Relaxed structures from a DFT study of these cases:
- B on Si's site with added H near the interface of SiO2 on Si0.75Ge0.25(001) strained to Si
- B on Si's site near the interface of SiO2 on Si0.75Ge0.25(001) strained to Si

They can include metastable forms and reference structures, such as a clean host or a free molecule. Learned potentials proposed many of the starting structures, and made any amorphous part.

A periodic cell (BGe20H7O69Si112, charge -1, net moment 1 μB), relaxed in r2SCAN:
209
Lattice="10.8886 0 0 0 10.8886 0 0.5327 0.1803 30.2467" pbc="T T T"
O 2.832 8.191 0.155
O 8.342 2.704 0.256
Si 4.429 4.115 0.649
Si 1.675 7.096 0.607
Si 3.951 9.315 0.639
Si 1.301 1.278 0.718
Si 7.264 1.562 0.775
Si 9.458 3.773 0.849
Si 7.477 7.373 0.769
Si 9.164 9.102 0.758
Si 2.835 5.411 1.854
Si 5.602 8.199 1.946
Si 2.842 0.033 1.98
Si 8.345 5.52 1.981
Si 0.117 8.198 1.978
Si 5.703 2.767 2.067
Si 8.309 10.845 2.105
Si 0.065 2.6 2.186
Si 4.236 1.395 3.336
Si 1.526 4.061 3.326
Si 4.228 6.77 3.267
Si 7.024 4.145 3.411
Si 9.726 6.799 3.391
Si 1.492 9.546 3.356
Si 6.874 9.542 3.418
Si 9.634 1.27 3.529
Si 2.899 2.752 4.722
Si 2.895 8.164 4.664
Si 8.321 8.18 4.725
Si 8.336 2.749 4.792
Ge 0.17 5.401 4.773
Ge 5.559 5.443 4.755
Ge 5.533 10.903 4.8
Ge 0.146 10.814 4.852
Ge 1.568 6.823 6.144
Ge 1.544 1.386 6.163
Ge 6.958 1.401 6.187
Si 9.692 4.046 6.192
Si 4.219 4.07 6.166
Ge 6.972 6.83 6.161
Si 4.18 9.489 6.15
Si 9.635 9.471 6.206
Si 8.335 5.417 7.534
Si 0.141 8.141 7.541
Si 5.57 8.186 7.542
Si 2.869 10.861 7.541
Si 0.154 2.712 7.576
Si 5.578 2.749 7.56
Si 2.906 5.438 7.557
Si 8.321 10.883 7.564
Si 4.213 1.371 8.876
Si 9.668 1.359 8.948
Si 1.543 4.062 8.903
Si 6.986 4.065 8.915
Si 4.246 6.816 8.934
Si 9.679 6.78 8.895
Si 1.507 9.497 8.897
Si 6.943 9.528 8.906
Si 8.319 8.153 10.23
Si 2.914 2.729 10.275
Si 8.337 2.746 10.33
Ge 5.634 5.432 10.313
Ge 11.037 5.394 10.284
Si 2.874 8.18 10.289
Ge 11.017 10.824 10.316
Ge 5.551 10.906 10.281
Ge 1.561 1.353 11.671
Ge 6.924 1.396 11.726
Si 4.263 4.057 11.69
Si 9.676 4.094 11.743
Ge 1.52 6.8 11.699
Ge 7.052 6.803 11.738
Si 9.637 9.419 11.676
Si 4.195 9.551 11.685
Si 11.066 2.704 13.028
Si 2.939 5.415 13.047
Si 5.592 8.212 12.989
Si 8.24 10.764 12.997
Si 10.863 7.974 13.092
Si 2.868 10.873 13.126
Si 5.593 2.802 13.174
Si 8.524 5.569 13.21
Si 9.614 1.278 14.22
B 9.746 6.792 14.334
Si 1.393 9.4 14.289
Si 1.567 4.058 14.381
Si 4.271 6.887 14.361
Si 4.223 1.389 14.539
Si 7.059 4.194 14.491
Si 6.962 9.395 14.461
Ge 11.005 5.541 15.568
Si 10.886 10.743 15.565
Si 8.396 2.648 15.682
Si 8.564 7.949 15.655
Si 2.796 8.161 15.685
Ge 5.785 5.769 15.841
Si 3.04 2.953 15.911
Ge 5.618 10.854 15.871
O 1.019 0.901 16.307
H 8.737 6.718 16.617
Si 10.104 3.733 16.858
Si 4.203 4.598 17.043
Si 1.752 6.538 17.024
Si 9.408 9.657 17.019
Si 7.314 1.128 17.106
Si 3.924 9.644 17.069
Si 0.783 2.078 17.395
O 2.325 2.614 17.414
Ge 6.856 7.255 17.53
O 2.966 5.56 17.567
O 8.335 10.804 17.56
H 2.998 10.621 17.705
H 9.655 4.12 18.21
O 5.003 3.962 18.323
O 6.819 1.99 18.417
O 1.048 7.132 18.378
O 9.994 8.957 18.391
Si 5.243 8.613 18.646
O 11.131 1.338 18.74
Si 6.313 3.387 19.069
O 7.526 4.471 19.143
Si 10.606 7.643 19.124
O 9.532 6.424 19.208
Si 7.946 6.041 19.368
O 5.87 9.887 19.5
O 4.675 7.584 19.811
Si 10.878 1.28 20.323
O 5.834 3.083 20.575
O 11.047 8.131 20.612
O 9.293 1.215 20.721
O 0.64 2.617 20.932
O 0.656 10.793 20.892
O 7.694 6.338 20.968
Si 5.598 10.436 20.998
O 4.588 0.803 21.066
O 3.238 3.023 21.216
Si 4.686 2.373 21.45
Si 4.528 7.703 21.42
Si 10.906 9.446 21.537
O 7.002 10.936 21.604
O 1.554 4.991 21.66
Si 8.572 0.262 21.826
Si 1.765 3.369 21.797
O 3.005 7.307 21.79
O 4.917 9.224 21.847
O 9.32 9.715 21.793
O 5.489 6.693 22.235
Si 6.992 6.131 22.408
Si 2.29 6.096 22.583
O 6.977 4.57 22.867
O 5.173 2.574 22.986
O 0.749 9.185 22.951
O 8.756 0.93 23.285
O 1.546 2.832 23.306
O 3.435 5.263 23.371
O 7.702 6.979 23.6
O 1.288 6.716 23.684
Si 6.191 3.516 23.82
H 2.012 3.245 24.039
Si 0.638 8.119 24.154
O 9.993 7.833 24.5
O 7.195 2.556 24.646
Si 8.085 1.206 24.719
O 5.34 4.379 24.898
Si 3.914 5.128 24.896
Si 8.575 7.245 24.934
O 7.176 10.806 25.152
O 1.369 8.701 25.456
O 2.757 4.202 25.563
O 4.036 6.583 25.574
O 8.759 5.839 25.738
O 9.304 1.455 25.755
O 7.919 8.361 25.92
O 5.41 8.854 25.972
H 2.85 10.639 26.118
Si 6.864 9.568 26.161
O 0.752 2.695 26.403
Si 2.134 9.475 26.649
Si 4.517 7.678 26.666
Si 10.142 2.251 26.878
Si 2.029 3.573 26.86
O 9.35 3.632 27.215
Si 8.971 5.214 27.218
O 3.208 8.412 27.281
O 3.108 2.628 27.601
O 5.274 4.174 27.656
O 6.925 10.2 27.658
O 1.62 4.801 27.815
O 5.372 6.857 27.783
O 1.062 9.984 27.752
O 10.176 6.047 27.942
O 5.374 1.464 27.975
O 7.588 5.394 28.026
O 10.326 1.209 28.112
Si 4.567 2.836 28.262
Si 6.011 5.467 28.332
Si 6.156 0.251 28.73
Si 0.578 5.546 28.798
Si 11.017 10.789 28.799
O 9.923 9.763 29.424
O 1.385 6.745 29.519
O 5.104 10.21 29.54
H 7.734 7.317 29.579
O 7.225 0.952 29.708
O 4.438 3.127 29.85
O 10.922 4.46 29.853
O 5.783 5.371 29.94
H 2.369 2.419 29.998
O 0.986 0.362 30.083

A periodic cell (BGe20H7O69Si112), relaxed in r2SCAN:
209
Lattice="10.8886 0 0 0 10.8886 0 0.5327 0.1803 30.2467" pbc="T T T"
O 2.816 8.199 0.16
O 8.329 2.711 0.254
Si 4.406 4.115 0.638
Si 1.659 7.102 0.602
Si 3.94 9.319 0.634
Si 1.288 1.282 0.715
Si 7.251 1.566 0.766
Si 9.445 3.782 0.84
Si 7.456 7.381 0.767
Si 9.147 9.107 0.753
Si 2.815 5.415 1.851
Si 2.83 0.042 1.977
Si 8.325 5.527 1.975
Si 0.097 8.203 1.975
Si 5.583 8.205 1.95
Si 5.683 2.771 2.059
Si 8.291 10.852 2.102
Si 0.048 2.608 2.182
Si 4.214 1.408 3.335
Si 1.5 4.073 3.325
Si 4.203 6.778 3.266
Si 1.47 9.557 3.35
Si 6.999 4.155 3.403
Si 9.698 6.811 3.39
Si 6.85 9.556 3.416
Si 9.611 1.282 3.525
Si 2.873 2.765 4.721
Si 2.868 8.174 4.661
Si 8.291 8.195 4.725
Si 8.31 2.761 4.788
Ge 0.14 5.412 4.771
Ge 5.532 5.45 4.751
Ge 0.121 10.824 4.847
Ge 5.506 10.915 4.8
Ge 1.534 6.838 6.142
Si 4.147 9.505 6.149
Ge 1.512 1.4 6.16
Ge 6.927 1.418 6.185
Si 4.189 4.085 6.167
Si 9.658 4.063 6.192
Ge 6.933 6.847 6.16
Si 9.604 9.489 6.205
Si 8.298 5.438 7.53
Si 5.527 8.199 7.547
Si 10.996 8.157 7.539
Si 2.836 10.877 7.541
Si 11.008 2.727 7.574
Si 5.545 2.764 7.561
Si 2.868 5.452 7.556
Si 8.287 10.902 7.565
Si 4.179 1.385 8.878
Si 1.51 4.073 8.904
Si 6.945 4.095 8.912
Si 4.188 6.839 8.943
Si 9.644 6.798 8.894
Si 1.466 9.517 8.897
Si 6.906 9.544 8.903
Si 9.628 1.386 8.951
Si 8.282 8.171 10.229
Si 2.878 2.741 10.28
Si 8.297 2.785 10.328
Ge 11 5.407 10.279
Ge 5.578 5.45 10.311
Si 2.81 8.201 10.309
Ge 10.979 10.848 10.314
Ge 5.515 10.917 10.28
Ge 1.521 1.367 11.679
Ge 6.878 1.436 11.706
Si 4.211 4.08 11.7
Ge 1.44 6.816 11.724
Ge 6.986 6.838 11.725
Si 9.581 9.461 11.673
Si 4.146 9.573 11.687
Si 9.638 4.13 11.752
Si 11.014 2.715 13.032
Si 5.545 8.247 12.996
Si 8.205 10.835 12.982
Si 2.903 5.46 13.061
Si 10.778 8.018 13.113
Si 2.828 10.887 13.143
Si 5.544 2.81 13.172
Si 8.425 5.581 13.201
Si 9.606 1.281 14.252
B 9.46 6.972 14.325
Si 1.366 9.386 14.3
Si 1.59 4.012 14.362
Si 4.271 6.887 14.38
Si 6.883 9.521 14.425
Si 7.013 4.182 14.492
Si 4.186 1.411 14.557
H 10.238 6.313 15.2
Si 8.365 8.151 15.644
Si 10.905 10.742 15.581
Si 8.349 2.635 15.69
Si 2.801 8.166 15.694
Ge 5.787 5.748 15.848
Ge 5.574 10.902 15.9
Si 3.046 2.966 15.951
Ge 0.372 5.217 15.963
O 1.097 0.87 16.291
Si 10.033 3.529 17.035
Si 9.419 9.7 17.03
Si 7.298 1.124 17.146
Si 4.243 4.595 17.088
Si 3.969 9.596 17.103
Si 1.89 6.601 17.174
O 2.316 2.627 17.445
Ge 7.017 7.2 17.44
Si 0.828 1.964 17.451
O 8.353 10.834 17.596
O 3.084 5.611 17.693
H 3.051 10.508 17.843
O 5.044 3.92 18.332
H 9.656 3.919 18.404
O 9.987 8.921 18.367
O 6.855 1.978 18.469
O 1.137 7.221 18.468
Si 5.401 8.557 18.585
O 0.346 1.17 18.772
Si 6.354 3.382 19.103
O 7.562 4.471 19.123
O 9.624 6.388 19.186
Si 10.637 7.665 19.165
Si 8.029 6.025 19.357
O 5.965 9.865 19.432
O 4.832 7.519 19.738
Si 10.942 1.237 20.359
O 5.88 3.113 20.608
O 9.35 1.192 20.716
O 11.028 8.153 20.655
O 0.696 2.615 20.87
O 7.763 6.321 20.949
Si 5.655 10.422 20.928
O 4.66 0.802 20.992
O 0.714 10.784 20.994
O 3.283 2.991 21.22
Si 4.6 7.671 21.341
Si 4.736 2.354 21.455
O 1.609 4.98 21.613
Si 10.932 9.447 21.621
O 7.047 10.917 21.559
O 3.071 7.266 21.682
O 4.948 9.206 21.746
Si 8.601 0.273 21.838
Si 1.804 3.361 21.772
O 9.352 9.728 21.869
O 5.548 6.686 22.193
Si 7.042 6.114 22.394
Si 2.357 6.085 22.529
O 7.004 4.557 22.863
O 5.223 2.535 22.992
O 0.783 9.166 23.018
O 8.742 0.987 23.272
O 1.541 2.832 23.273
O 3.494 5.258 23.333
O 1.37 6.706 23.64
O 7.741 6.968 23.583
Si 6.215 3.51 23.828
H 1.984 3.243 24.023
Si 0.683 8.059 24.187
O 10.045 7.725 24.508
Si 8.098 1.217 24.728
O 7.213 2.572 24.684
O 5.349 4.373 24.891
Si 3.928 5.13 24.876
Si 8.594 7.217 24.936
O 7.196 10.808 25.141
O 2.752 4.219 25.534
O 1.387 8.614 25.512
O 4.048 6.584 25.557
O 9.329 1.441 25.75
O 8.713 5.813 25.751
O 7.963 8.372 25.892
O 5.445 8.835 25.945
Si 6.89 9.563 26.146
H 2.832 10.608 26.097
O 0.762 2.703 26.383
Si 4.55 7.669 26.652
Si 2.152 9.442 26.67
Si 2.039 3.582 26.84
Si 10.163 2.243 26.872
O 9.359 3.614 27.22
Si 8.97 5.193 27.226
O 3.26 8.411 27.296
O 3.12 2.633 27.57
O 6.93 10.193 27.647
O 5.294 4.162 27.653
O 1.632 4.798 27.814
O 5.411 6.842 27.758
O 1.089 9.956 27.78
O 10.185 6.039 27.919
O 5.37 1.454 27.972
O 10.361 1.199 28.103
O 7.608 5.366 28.072
Si 4.571 2.83 28.25
Si 6.024 5.454 28.334
Si 6.158 0.241 28.72
Si 0.581 5.545 28.786
Si 11.028 10.775 28.802
O 9.917 9.762 29.421
O 1.379 6.749 29.512
O 5.109 10.202 29.539
H 7.705 7.329 29.578
O 7.224 0.947 29.701
O 4.422 3.126 29.838
O 10.914 4.47 29.85
O 5.76 5.376 29.939
H 2.346 2.418 29.984
O 0.976 0.349 30.102

A periodic cell (BGe20H7O69Si112), relaxed in r2SCAN:
209
Lattice="10.8886 0 0 0 10.8886 0 0.5327 0.1803 30.2467" pbc="T T T"
O 2.811 8.203 0.161
O 8.323 2.715 0.257
Si 4.403 4.117 0.642
Si 1.654 7.105 0.604
Si 3.936 9.323 0.636
Si 1.285 1.288 0.718
Si 7.247 1.568 0.77
Si 9.439 3.785 0.842
Si 7.453 7.386 0.772
Si 9.145 9.111 0.759
Si 2.81 5.418 1.854
Si 2.827 0.047 1.98
Si 8.322 5.532 1.98
Si 0.094 8.207 1.981
Si 5.579 8.21 1.954
Si 5.68 2.774 2.064
Si 8.288 10.856 2.106
Si 0.042 2.612 2.185
Si 4.211 1.412 3.34
Si 1.495 4.077 3.329
Si 4.199 6.782 3.269
Si 6.996 4.159 3.408
Si 9.696 6.814 3.397
Si 1.468 9.562 3.354
Si 6.847 9.559 3.422
Si 9.607 1.287 3.53
Si 2.869 2.769 4.726
Si 2.866 8.18 4.665
Si 8.289 8.199 4.731
Ge 5.504 0.031 4.806
Si 8.307 2.766 4.793
Ge 0.137 5.416 4.78
Ge 5.529 5.456 4.755
Ge 0.119 10.829 4.852
Ge 1.533 6.845 6.147
Ge 1.51 1.405 6.166
Ge 6.925 1.423 6.192
Si 4.184 4.092 6.171
Si 9.653 4.066 6.201
Ge 6.931 6.851 6.166
Si 4.145 9.509 6.156
Si 9.603 9.494 6.21
Si 8.293 5.441 7.54
Si 10.995 8.163 7.546
Si 2.833 10.882 7.548
Si 11.006 2.729 7.583
Si 5.542 2.771 7.564
Si 2.869 5.461 7.563
Si 5.527 8.204 7.553
Si 8.287 10.907 7.571
Si 4.176 1.394 8.881
Si 1.506 4.084 8.908
Si 6.935 4.099 8.923
Si 9.642 6.803 8.899
Si 1.464 9.523 8.907
Si 6.907 9.549 8.909
Si 9.627 1.386 8.961
Si 4.192 6.843 8.953
Si 8.281 8.174 10.235
Si 2.875 2.754 10.281
Si 8.292 2.788 10.333
Ge 10.996 5.413 10.288
Ge 5.579 5.46 10.334
Si 2.813 8.206 10.314
Ge 10.976 10.848 10.331
Ge 5.514 10.926 10.281
Ge 1.519 1.385 11.68
Ge 6.88 1.436 11.714
Si 4.202 4.086 11.715
Ge 1.444 6.822 11.73
Ge 7.009 6.836 11.745
Si 9.584 9.446 11.691
Si 4.15 9.581 11.688
Si 9.626 4.136 11.758
Si 11.006 2.729 13.034
Si 5.555 8.251 12.988
Si 8.203 10.826 12.988
Si 2.876 5.452 13.084
Si 10.785 8.001 13.14
Si 2.826 10.906 13.13
Si 5.547 2.82 13.173
Si 8.465 5.603 13.234
Si 9.603 1.283 14.246
Si 1.366 9.415 14.288
Si 1.486 4.064 14.421
Si 4.266 6.904 14.367
B 9.595 6.866 14.446
Si 6.905 9.494 14.434
Si 4.168 1.435 14.545
Si 7.004 4.216 14.49
Ge 11.08 5.79 15.487
Si 8.416 8.12 15.649
Si 10.896 10.75 15.59
Si 8.328 2.64 15.663
Si 2.832 8.232 15.671
Si 3.004 2.995 15.936
Ge 5.765 5.774 15.854
Ge 5.571 10.912 15.874
O 1.094 0.879 16.294
H 10.341 4.917 16.831
Si 9.396 9.715 17.042
Si 7.267 1.142 17.126
Si 9.954 3.423 17.126
Si 4.181 4.63 17.058
Si 1.813 6.664 17.059
Si 3.978 9.637 17.111
Ge 7.011 7.224 17.432
Si 0.854 1.965 17.463
O 2.329 2.63 17.455
O 2.949 5.606 17.578
O 8.328 10.86 17.59
H 3.055 10.549 17.842
O 4.96 3.983 18.337
O 6.78 2.02 18.418
O 1.072 7.227 18.387
O 9.937 8.946 18.398
H 9.515 3.653 18.517
Si 5.399 8.573 18.582
O 0.344 1.172 18.774
Si 6.28 3.417 19.075
O 7.499 4.497 19.097
Si 10.602 7.662 19.139
O 9.595 6.376 19.158
Si 7.994 6.039 19.346
O 5.973 9.865 19.444
O 4.816 7.526 19.723
Si 10.928 1.218 20.362
O 5.833 3.125 20.584
O 11.024 8.123 20.632
O 9.334 1.163 20.709
O 0.67 2.594 20.893
O 7.759 6.324 20.945
Si 5.647 10.414 20.939
O 4.654 0.796 20.99
O 0.701 10.758 20.98
O 3.253 2.965 21.236
Si 4.584 7.663 21.33
Si 4.717 2.348 21.451
O 1.592 4.962 21.627
Si 10.921 9.415 21.601
O 7.034 10.902 21.586
O 3.059 7.244 21.671
O 4.926 9.198 21.743
Si 8.595 0.244 21.839
Si 1.78 3.343 21.792
O 9.341 9.695 21.85
O 5.539 6.681 22.176
Si 7.033 6.113 22.387
Si 2.352 6.069 22.532
O 6.998 4.555 22.85
O 5.223 2.529 22.98
O 0.774 9.138 22.998
O 8.762 0.953 23.273
O 1.517 2.821 23.294
O 3.495 5.243 23.33
O 7.724 6.965 23.582
O 1.377 6.694 23.652
Si 6.217 3.503 23.816
H 1.962 3.236 24.041
Si 0.675 8.047 24.181
O 10.037 7.707 24.497
Si 8.106 1.208 24.722
O 7.225 2.564 24.658
O 5.351 4.358 24.886
Si 3.933 5.121 24.873
Si 8.584 7.211 24.933
O 7.197 10.807 25.144
O 2.754 4.219 25.54
O 4.061 6.578 25.545
O 1.369 8.621 25.504
O 9.333 1.442 25.747
O 8.7 5.809 25.751
O 7.963 8.372 25.889
O 5.444 8.836 25.947
Si 6.89 9.562 26.148
H 2.827 10.604 26.093
O 0.761 2.708 26.387
Si 4.549 7.665 26.646
Si 2.144 9.438 26.664
Si 2.039 3.585 26.846
Si 10.162 2.244 26.872
O 9.353 3.612 27.219
Si 8.965 5.192 27.227
O 3.25 8.4 27.281
O 3.119 2.633 27.575
O 6.93 10.192 27.649
O 5.294 4.162 27.654
O 1.634 4.8 27.821
O 5.407 6.842 27.757
O 1.086 9.953 27.779
O 10.184 6.038 27.912
O 5.371 1.454 27.972
O 10.359 1.198 28.101
O 7.607 5.367 28.078
Si 4.572 2.83 28.253
Si 6.022 5.455 28.337
Si 6.156 0.241 28.722
Si 0.577 5.547 28.787
Si 11.029 10.776 28.803
O 9.918 9.766 29.426
O 1.372 6.753 29.515
O 5.105 10.202 29.539
H 7.702 7.333 29.583
O 7.221 0.947 29.705
O 4.424 3.126 29.841
O 10.905 4.474 29.85
O 5.755 5.379 29.941
H 2.343 2.431 29.993
O 0.981 0.355 30.097

A periodic cell (BGe20H7O69Si112, charge -1, net moment 1 μB), relaxed in r2SCAN:
209
Lattice="10.8886 0 0 0 10.8886 0 0.5327 0.1803 30.2467" pbc="T T T"
O 8.316 2.718 0.249
O 2.804 8.207 0.154
Si 4.394 4.119 0.644
Si 1.648 7.109 0.603
Si 3.929 9.325 0.636
Si 1.278 1.291 0.717
Si 7.241 1.572 0.768
Si 9.431 3.788 0.842
Si 7.444 7.391 0.767
Si 9.137 9.114 0.754
Si 2.802 5.421 1.852
Si 2.82 0.049 1.978
Si 8.311 5.535 1.975
Si 0.085 8.211 1.975
Si 5.57 8.212 1.952
Si 5.672 2.777 2.062
Si 8.28 10.859 2.103
Si 10.921 2.613 2.182
Si 4.201 1.416 3.338
Si 1.486 4.08 3.325
Si 4.189 6.786 3.269
Si 6.987 4.163 3.407
Si 9.683 6.822 3.389
Si 1.457 9.565 3.352
Si 6.837 9.564 3.418
Si 9.597 1.29 3.53
Si 2.859 2.773 4.722
Si 2.853 8.182 4.664
Si 8.277 8.204 4.728
Ge 5.493 0.033 4.801
Si 8.295 2.769 4.792
Ge 0.122 5.421 4.767
Ge 5.519 5.459 4.755
Ge 0.109 10.832 4.851
Ge 1.515 6.845 6.142
Ge 1.5 1.41 6.165
Ge 6.912 1.425 6.19
Si 4.173 4.093 6.17
Si 9.645 4.074 6.192
Ge 6.921 6.857 6.166
Si 4.134 9.513 6.152
Si 9.59 9.497 6.21
Si 8.285 5.446 7.536
Si 10.98 8.165 7.545
Si 2.824 10.885 7.547
Si 10.995 2.742 7.574
Si 5.529 2.772 7.566
Si 2.849 5.459 7.557
Si 5.511 8.208 7.552
Si 8.274 10.911 7.57
Si 4.166 1.393 8.888
Si 9.613 1.407 8.948
Si 1.497 4.079 8.914
Si 6.926 4.104 8.915
Si 4.162 6.849 8.941
Si 9.631 6.805 8.903
Si 1.452 9.529 8.899
Si 6.893 9.551 8.909
Si 8.265 8.178 10.236
Si 2.864 2.746 10.295
Si 8.282 2.798 10.333
Ge 10.99 5.414 10.29
Ge 5.548 5.458 10.305
Si 2.79 8.21 10.314
Ge 5.504 10.925 10.29
Ge 10.963 10.868 10.305
Ge 1.505 1.372 11.694
Ge 6.873 1.443 11.716
Si 4.201 4.084 11.715
Ge 1.425 6.83 11.738
Ge 6.959 6.835 11.718
Si 9.577 9.477 11.663
Si 4.131 9.579 11.695
Si 9.619 4.141 11.762
Si 10.993 2.722 13.04
Si 5.535 8.253 12.999
Si 8.199 10.836 12.989
Si 2.894 5.471 13.067
Si 10.741 8.035 13.101
Si 5.543 2.816 13.186
Si 8.404 5.612 13.189
Si 2.814 10.885 13.158
Si 9.6 1.281 14.261
B 9.42 7.011 14.287
Si 1.359 9.362 14.303
Ge 1.569 4.03 14.435
Si 4.263 6.89 14.383
Si 6.869 9.528 14.43
Si 7.036 4.179 14.495
Si 4.184 1.414 14.569
H 10.198 6.313 15.109
Si 8.356 8.158 15.61
Si 10.904 10.729 15.574
Si 8.385 2.646 15.723
Si 2.765 8.118 15.715
Ge 5.786 5.736 15.838
Ge 5.563 10.901 15.904
Si 3.07 2.945 15.991
Si 0.328 5.233 16.012
O 1.113 0.834 16.289
Si 9.415 9.684 17.016
Si 7.309 1.115 17.145
Si 10.106 3.521 17.07
Si 4.258 4.59 17.106
Si 3.955 9.567 17.093
Si 1.865 6.506 17.189
Ge 7.026 7.191 17.424
Si 0.856 1.922 17.459
O 2.362 2.549 17.477
O 8.352 10.814 17.602
O 3.135 5.618 17.741
H 3.052 10.47 17.862
O 5.077 3.914 18.342
H 9.693 3.841 18.45
O 9.999 8.9 18.35
O 6.873 1.954 18.486
O 1.16 7.193 18.494
Si 5.401 8.537 18.567
O 0.399 1.108 18.787
Si 6.382 3.367 19.105
O 7.59 4.454 19.138
O 9.632 6.377 19.198
Si 10.652 7.65 19.153
Si 8.037 6.017 19.343
O 5.958 9.85 19.424
O 4.839 7.509 19.742
Si 10.963 1.213 20.357
O 5.902 3.101 20.616
O 9.367 1.172 20.708
O 11.024 8.149 20.653
O 0.706 2.598 20.872
O 7.759 6.319 20.942
Si 5.659 10.41 20.915
O 4.667 0.793 20.997
O 0.726 10.775 21.036
O 3.297 2.986 21.221
Si 4.605 7.666 21.338
Si 4.751 2.346 21.45
O 7.053 10.905 21.545
O 1.618 4.969 21.61
Si 10.932 9.43 21.627
O 3.075 7.263 21.692
O 4.955 9.201 21.748
Si 8.606 0.263 21.826
Si 1.815 3.349 21.764
O 9.355 9.718 21.887
O 5.547 6.683 22.202
Si 7.045 6.114 22.384
Si 2.363 6.075 22.525
O 7.01 4.559 22.868
O 5.228 2.531 22.994
O 0.777 9.138 23.029
O 8.735 0.991 23.258
O 1.553 2.826 23.271
O 3.5 5.248 23.332
O 1.374 6.68 23.646
O 7.745 6.969 23.577
Si 6.219 3.51 23.826
H 2.002 3.243 24.013
Si 0.684 8.032 24.193
O 10.051 7.693 24.531
Si 8.1 1.219 24.716
O 7.217 2.574 24.687
O 5.352 4.369 24.894
Si 3.934 5.129 24.873
Si 8.587 7.209 24.935
O 7.2 10.81 25.139
O 2.756 4.226 25.541
O 1.391 8.588 25.519
O 4.055 6.585 25.551
O 9.337 1.44 25.736
O 8.682 5.805 25.756
O 7.964 8.374 25.888
O 5.447 8.838 25.942
Si 6.892 9.566 26.143
H 2.822 10.597 26.088
O 0.762 2.71 26.378
Si 4.556 7.669 26.648
Si 2.15 9.43 26.669
Si 2.038 3.587 26.841
Si 10.163 2.241 26.863
O 9.354 3.608 27.213
Si 8.961 5.186 27.227
O 3.267 8.408 27.296
O 3.116 2.634 27.569
O 6.926 10.197 27.644
O 5.291 4.163 27.654
O 1.629 4.799 27.818
O 5.421 6.841 27.75
O 1.086 9.947 27.777
O 10.182 6.036 27.905
O 5.364 1.455 27.97
O 10.362 1.194 28.089
O 7.608 5.353 28.088
Si 4.566 2.831 28.253
Si 6.022 5.453 28.339
Si 6.152 0.242 28.721
Si 0.573 5.548 28.786
Si 11.027 10.774 28.799
O 9.912 9.768 29.418
O 1.368 6.755 29.508
O 5.102 10.202 29.535
H 7.689 7.344 29.578
O 7.217 0.952 29.699
O 4.415 3.13 29.838
O 10.898 4.476 29.845
O 5.746 5.381 29.939
H 2.332 2.432 29.987
O 0.979 0.356 30.09
